Calculated properties

α-cristobalite SiO2(101) surface with 4.9 single silanol groups per nm², band of the Si-O stretch of OH bonded to Mo and Si (mixed with the motion of the slab's own bonds; one mode per cell) at the reacting site after the step Mo(CO)6 → Mo(CO)5* + CO, A_cell = 1.6 nm²; GGA-PBEsol (remark: the product may have lower forms); mean length of the stretching bonds 1.661 Å